First-principles data

Crystal; Space group; Case; Method; Remark; Result
Al2Y; Fd-3m; 0.2 at.% Y-rich; RPBE + dilute-defect thermodynamics; "the same calculation in r2SCAN missed its lab check on diffusion in compounds; a lower path may exist"; apparent activation energy for interstitial-mediated diffusion at 300 °C, Y interstitial, formation plus migration 4.96 eV
YSi; Cmcm; 0.2 at.% excess Y; RPBE + dilute-defect thermodynamics; the same calculation in r2SCAN missed its lab check on diffusion in compounds; apparent activation energy for b-axis diffusion at 300 °C, Y interstitial mechanism, formation plus migration 6.03 eV